formula & symmetry & case & functional & remark & result \\
\hline
isolated system of one neutral hydrogen atom and one neutral sulfur atom & - & most stable electronic state found, E = 0 for the dissociated atoms & scalar-relativistic PBE0 & not checked against measurements & pair potential V(r) at r = 0.25 Å 269.5 eV; pair potential V(r) at r = 0.3 Å 191.3 eV; pair potential V(r) at r = 0.35 Å 141.2 eV; pair potential V(r) at r = 0.4 Å 106.2 eV; pair potential V(r) at r = 0.45 Å 80.27 eV; pair potential V(r) at r = 0.5 Å 60.52 eV \\
cubic scandium oxide & Ia-3, cubic & point defect F(O), charge -1, atom: O with 4 Sc at 2.02 to 2.10 Å, 4.3 Å from the defect & PBEsol ΔSCF on r²SCAN geometries & such values missed their lab check & O 1s binding energy shift with respect to the pristine bulk -0.32 eV \\
reaction RuCp2* + H* → Ru(Cp)* + CpH* on Ru(10-15) & - & - & harmonic transition-state theory on r²SCAN+rVV10//rev-vdW-DF2 & the same calculation in rev-vdW-DF2 missed its lab check on barriers; only an estimate, as no saddle converged & log10 of the forward rate constant in s⁻¹ at 200 °C, per site at unit coverages -2.7; log10 of the forward rate constant in s⁻¹ at 300 °C, per site at unit coverages 0.1; log10 of the forward rate constant in s⁻¹ at 400 °C, per site at unit coverages 2.2; 300 °C reverse rate constant per site at unit coverages, log10(k/s⁻¹) -9.2 \\
Zr (zirconium) & P6_3/mmc, hexagonal & Nb_Zr at the (0001) I2 stacking fault & r²SCAN & - & dNN(Nb), site closest to fault plane 3.13 Å; nearest-neighbor distance of Nb far from the fault 3.142 Å; defect relaxation volume away from the fault, in the bulk-like region -5.7 Å^3 \\
single F-for-O substitution in an amorphous oxide with cation composition In:Ga:Zn = 3:1:2 & - & at an O site with original In–O bond lengths of 2.07, 2.13 and 2.15 Å, EF at the CBM, referenced to ½F2 and ½O2 & DD-PBE0 & a learned potential made the glass; not checked against measurements; one site in one model; the ion has left its site, so it's more like an interstitial near a neutral vacancy & energy required to form the defect in charge state -1 -0.16 eV \\
CH3CH2CH3(ads) → CH3CH2CH2(ads) + H(ads) on Si-terminated PtSi(011) (axes b < a < c) & - & - & harmonic transition-state theory on r²SCAN+rVV10//rev-vdW-DF2 & the same calculation in rev-vdW-DF2 missed its lab check on barriers & log10 kf(200 °C) in s⁻¹ 1.2; log10 kf(300 °C) in s⁻¹ 3.0; log10 kf(400 °C) in s⁻¹ 4.2; 300 °C reverse rate constant per site at unit coverages, log10(k/s⁻¹) -8.2; log10 of the reaction probability per gas-surface collision at 300 °C -9.2 \\
amorphous 10:1:1 indium-gallium-zinc oxide & - & O atom (bonded to 2 In, 1 Ga and 1 Zn; 2.92 Å from the defect) at an O vacancy holding one H (charge -1; as H on metal; the missing O was bonded to 3 In; nearest metals Ga at 1.6 Å, In at 2.1 Å, In at 2.1 Å, In at 2.2 Å and In at 3.9 Å) & r²SCAN & such values missed their lab check; a learned potential made the glass; it may ionize in a larger cell; metals trap two of the electrons, and in HSE06 such forms are almost never as stable as charge +1 & ¹⁷O QCC (C_Q) 2.50 MHz; electric field gradient asymmetry parameter 0.34 \\
Al3Sc & Pm-3m & Fe on Al's site & PBEsol & not checked against measurements & formation energy relative to the most stable Fe site in the extreme Al-rich limit, where a native defect has zero formation energy 0.68 eV; formation energy relative to the most stable Fe site in the extreme Sc-rich limit, where a native defect has zero formation energy 0.00 eV; defect formation energy relative to the lowest-energy Fe site, with chemical potentials halfway between their extremes 0.00 eV \\
anatase-type TiO2 doped with 1 Ti-site Al and 1 O-site Cl per 8 formula units & - & most stable of the configurations tested, unstressed, P1 space group, axes in the ideal anatase setting with a ≤ b & PBEsol & not checked against measurements; includes local shifts around the defects & mean Ti polar displacement ⟨ua⟩ 0.044 Å; mean polar displacement Δ_Ti along b 0.020 Å; mean Ti polar displacement along the c axis 0.049 Å \\
amorphous 2:1:3 indium-gallium-zinc oxide & - & Ga atom (with a share of the trapped electrons; neighbours O at 1.88, 1.94, 1.95 and 2.14 Å; nearest metal In at 2.80 Å; 1.66 Å from the defect) at an O vacancy (charge 0; the missing O was bonded to 1 In, 1 Ga and 2 Zn; nearest metals Ga at 1.7 Å, In at 1.9 Å, Zn at 2.0 Å, Zn at 2.6 Å and Ga at 2.8 Å) & r²SCAN & not checked against measurements; a learned potential made the glass; it may ionize in a larger cell; with the core hole its sign may differ & Ga 1s binding energy shift without final-state effects, relative to the Ga average in the defect-free film 0.22 eV; change in the atom's initial-state Ga 1s binding energy on introducing the defect 0.09 eV \\
CoO(Me-amd) on Co(0001) & - & Me-amd: N,N'-dimethylacetamidinate & RPBE//rev-vdW-DF2 & the same calculation in rev-vdW-DF2 missed its lab check & formation energy relative to Co(s), CH4(g), NH3(g), H2O(g) and H2(g) 6.41 eV \\
Si-H cleavage by OH⁻(aq) in SiH(SiH3)2-H (cluster model for Si) & - & extra explicit waters: 4, etchant: 1 M, mechanism: associative & PBE0-D3(BJ)/SMD//B3LYP-D4 & this method missed its lab check & Gibbs free energy of the reactant complex relative to the separated reactants at 25 °C 30.1 kJ mol⁻¹; Gibbs energy of activation Δ‡G for TS1 measured from the isolated reactants (formation of the Si-O bond, 25 °C) 49.3 kJ mol⁻¹; free-energy difference at 25 °C (first intermediate, an adduct, minus separated reactants) 40.9 kJ mol⁻¹; ΔG(isolated reactants → transition state 2) for cleavage of the Si–H bond at 25 °C 66.2 kJ mol⁻¹; relative Gibbs energy ΔG of INT2 (bond cleaved, incoming group bound to the central atom, 25 °C, separated reactants as zero) 57.4 kJ mol⁻¹; ΔG of the product complex vs. separated reactants (25 °C) -48.4 kJ mol⁻¹ \\